* Fe4CoPdAu2 in I4/mmm: r2SCAN magnetic moment per atom 1.75 Bohr magnetons per atom
* ZrPo in No. 194, +0.5% strain applied along the [1-100] axis: MS1 theoretical E_gap 0.00 eV
* BaTlO6I in P312: PBEsol B0 77 GPa
* TeSe3O in No. 1: PBEsol (remark: doubtful) mh* (harmonic average over directions) 0.741 mₑ
* HfTaZr in No. 156: PET-MAD-S 1.6 (machine-learned potential) V/N 20.8 Å3/atom
* Li4CuBr5 in No. 160, +2% strain applied along the [11-20] axis: HSE06 theoretical lowest direct bandgap 3.329 eV, strain energy Es 0.407 meV per atom, uniaxial normal stress (compression negative) 0.473 GPa
* ZnAl2S2TeSe in No. 1: PBEsol optical absorption threshold at 10 per micron 3.003 eV, 589 nm reflectivity 24.73 %, n at 589 nm 2.978, extinction coefficient at 589 nm 0.005, n at 193 nm 2.053, extinction coefficient at 193 nm 2.292
* MgHg8 in No. 139: HSE06 V/N 24.3 Å3/atom
* CuSn2O3 in No. 99, -1.5% strain applied along the [110] axis: rev-vdW-DF2 V/N 16.2 Å3/atom
* chalcopyrite silver aluminum selenide in No. 122, -0.5% strain applied along the [001] axis: HSE06 ⟨ε⊥⟩ 0.193 %
* Pb2Mg2SeTe3 in No. 115: r2SCAN mh* (harmonic average over directions) 0.656 mₑ
* Ga3Al2P4Bi in No. 160: HSE06 (remark: doubtful: it includes the strain energy of another functional's geometry) formation enthalpy -0.41 eV atom⁻¹
* Heusler-type trimanganese silicide, under biaxial strain of -0.5% in the (001) plane: PBEsol (remark: doubtful) electronic DOS in a window of about ±0.2 eV centered on the Fermi energy 0.999 states/eV per atom, Fermi-surface average of vF 1.793 10⁵ m/s, spin polarization near the Fermi level 71.97 %, maximum atom-resolved spin moment 2.213 μ_B, strain energy Es 0.585 meV per atom, average in-plane stress (tensile positive) -1.493 GPa; vs observed: unstrained Mn3Si (D0_3, Fm-3m): ordered moment = 1.72 μB (for Mn, 4.2 K, C site)
* AlBP2 in R3m, on the lattice of AlBAs2: PET-MAD-S 1.6 (machine-learned potential) B0 62 GPa
* Fe5Ge2 in No. 12, spin-paired calculation: vdW-DF-cx electronic DOS in a window of about ±0.2 eV centered on the Fermi energy 1.413 states/eV per atom
* MgHf3N4 in I4/mmm, +2.25% uniaxial strain along [001]: PET-MAD-S 1.6 (machine-learned potential) V/N 11.5 Å3/atom
* Mg2SnGeO4 in No. 8: LDA theoretical lowest direct bandgap 2.210 eV
* C6H12 in No. 14, at 1 GPa: MS0 theoretical lowest direct bandgap 7.793 eV
* VCrPt6 in No. 187: r2SCAN (remark: doubtful: two programs disagree under PBEsol) electronic DOS in a window of about ±0.2 eV centered on the Fermi energy 1.157 states/eV per atom, spin polarization near the Fermi level 50.16 %, maximum atom-resolved spin moment 3.222 μ_B
* Pt2Rh3Al5 in No. 123: MACE-MPA-0 (machine-learned potential) lowest optical-branch frequency at the BZ center (negative for an imaginary mode) 50.08 cm-1
* Cr4GeC2As in P-6m2: MACE-MPA-0 (machine-learned potential) isotropic shear modulus μ (Hill approximation) 52.45 GPa, isotropic Young's modulus in the Voigt–Reuss–Hill (VRH) scheme 141.3 GPa, elastic stiffness coefficient c11 245.7 GPa, elastic stiffness coefficient c12 100.6 GPa, elastic stiffness coefficient c13 113.7 GPa, elastic stiffness coefficient c33 242.8 GPa
* zinc cyanamide in No. 194: TASK electron band mass 0.49 mₑ
* In2Ga2BAs5 in No. 8: HSE06 theoretical E_gap 0.87 eV
* HfZrMg4 in No. 71: MACE-MPA-0 (machine-learned potential) lowest optical-branch frequency at the BZ center (negative for an imaginary mode) 31.31 cm-1
* aluminum nitride, +1.12% [11-20]/[1-100] shear strain: HSE06 electron band mass 0.30 mₑ
* Ti2Cu7 in No. 69, same cell size and shape as Ti2Co7: PBEsol electronic DOS in a window of about ±0.2 eV centered on the Fermi energy 0.621 states/eV per atom, isotropic shear modulus μ (Hill approximation) 53.26 GPa, isotropic Young's modulus in the Voigt–Reuss–Hill (VRH) scheme 148.7 GPa, Voigt-Reuss-Hill Poisson ratio ν_VRH 0.396, longitudinal sound speed in the polycrystalline material 5.963 km s⁻¹, polycrystalline transverse sound velocity 2.471 km s⁻¹
* SnCd5SeTe5 in No. 8: PET-OMAD-S (machine-learned potential) V/N 26.7 Å3/atom
* Nb4Mo in No. 166: PET-OMat-S (machine-learned potential) B0 185 GPa
* CdSn5Te6 in No. 12, under biaxial strain of +3% in the (001) plane: PBEsol V/N 31.1 Å3/atom
* Be4CdTe5 in No. 119: MGGAC (remark: doubtful) electron band mass 0.40 mₑ
* Zr3In2Ga in No. 123, -2.25% [100] uniaxial strain, lateral dimensions fixed: r2SCAN electronic DOS in a window of about ±0.2 eV centered on the Fermi energy 0.615 states/eV per atom, strain energy Es 6.410 meV per atom, uniaxial normal stress (compression negative) -4.340 GPa
* Sr2HfNbSe6 in No. 123: SOGGA 589 nm reflectivity 37.34 %, n at 589 nm 2.247, extinction coefficient at 589 nm 1.950, n at 193 nm 1.831, extinction coefficient at 193 nm 1.641